[r2SCAN+rVV10] AlCdCuTe3 (C2221), (301) surface plane: surface energy = 0.51 J m-2
[r2SCAN] BaCl5Y (C2/c), (111) surface plane: surface energy = 0.21 J m-2
[r2SCAN] Ni2ScSn2Zr (R3m), (01-18) surface plane, ISPIN = 1: surface energy = 1.67 J m-2
[r2SCAN] BaRu4Sb12 (Im-3), (310) surface: surface energy = 1.01 J m-2
[r2SCAN+rVV10] CaNbO3 (Pnma), (100) surface: surface energy = 1.63 J m-2
[r2SCAN] Cu2Ni3Tb (P6/mmm), (11-20) surface plane, ISPIN = 1: surface energy = 1.91 J m-2
[r2SCAN] Ni2Pd (I4/mmm), (102) surface plane: surface energy = 1.88 J m-2
[r2SCAN+rVV10] CdNa2Sn (P63/mmc), (0001) surface plane: surface energy = 0.31 J m-2
[r2SCAN] α-AlBaF5, (111) surface plane: surface energy = 0.49 J m-2
[r2SCAN] Bi8Lu7O32Sc (I222), (110) surface plane (remark: may be polar): surface energy = 1.16 J m-2
[r2SCAN] Cu3Mg2Os (R-3m), (11-20) surface plane: surface energy = 1.68 J m-2
[r2SCAN+U] CaGe2MnO6 (C2/c), (010) surface plane: surface energy = 0.87 J m-2
[r2SCAN] CrHfSi (Pnma), (013) surface plane: surface energy = 2.26 J m-2
[r2SCAN] Cu8BeAl7O16 (R-3m), (01-12) surface: surface energy = 0.93 J m-2
[r2SCAN] AuBa2O4Sc (P4/mmm), (100) surface plane: surface energy = 0.93 J m-2
[r2SCAN] P15Tb16W (Im-3m), (411) surface plane: surface energy = 1.08 J m-2
[r2SCAN] Mg17Zn9RuO27 (R3m), (11-23) surface (remark: perhaps lowered by a distortion): surface energy = 1.98 J m-2
[r2SCAN+rVV10] P2S6SbTl (P21), (10-1) surface plane: surface energy = 0.21 J m-2
[r2SCAN] La2CoIrO6 (P21/c), (10-2) surface: surface energy = 1.38 J m-2
[r2SCAN] La16O16ReS8Se3 (Cm), (111) surface plane (remark: perhaps lowered by a distortion): surface energy = 0.72 J m-2
[r2SCAN] KBi2CuS4 (Cmc21), (100) surface: surface energy = 0.35 J m-2
[r2SCAN+rVV10] In2SiS3 (P-1), (01-1) surface: surface energy = 0.20 J m-2
[r2SCAN] AlMoRu2 (Fm-3m), (110) surface plane: surface energy = 2.23 J m-2
[r2SCAN] hexagonal InO3Y (P63cm), (11-20) surface plane: surface energy = 1.03 J m-2
[r2SCAN] Ga15N16P (Im-3m), (321) surface plane (remark: perhaps lowered by a distortion): surface energy = 0.81 J m-2
[PBEsol] RhTa3 (Pm-3n), (310) surface plane: surface energy = 3.14 J m-2
[PBEsol] NiRhSb6 (C2/m), (110) surface plane, ISPIN = 1: surface energy = 0.83 J m-2
[PBEsol] NZn3Zr3 (Fd-3m), (211) surface plane: surface energy = 1.97 J m-2
[r2SCAN] B6F2O11Sr3 (P21), (10-2) surface plane: surface energy = 0.81 J m-2
[r2SCAN] GaNbO4 (Cmmm), (010) surface plane: surface energy = 0.46 J m-2
[r2SCAN] Co3Mg2Si (R-3m), (10-17) surface plane: surface energy = 1.93 J m-2
[r2SCAN] HfO4Sn (P2/c), (11-1) surface plane: surface energy = 1.39 J m-2